Calculated properties

We ran r2SCAN+rVV10 on a C atom (in CH3; bonded to 3 H, and to Si of the surface) of reacted AlMe2Cl (split into CH3AlCl (on Co and Si) and CH3 (on Si)) on CoSi₂(111) without adsorbates, its outer trilayer consisting of one Co plane between two Si planes (adsorbed at a surface density of 0.91 × 10¹⁴ per cm²) (remark: other products may be lower) and found that its length of the C–H bond is 1.09 angstrom, its C(adsorbate)-Si(surface) bond distance is 1.89 angstrom and its perpendicular height above the outermost heavy atom of the adsorbate-free substrate is 1.9 angstrom.